Simulation summary

Q: What does rev-vdW-DF2 give for PF* → F* + P* on Si-terminated Mo<sub>3</sub>Si(110)?
A: The TS F···P distance (bond cleavage) is 2.10 Å, the TS imaginary mode frequency with a frozen slab (absolute value) is 96 1/cm, the transition-state net Bader charge of the adsorbate is -1.04 e and the ΔZPE‡ (forward) is -0.01 eV.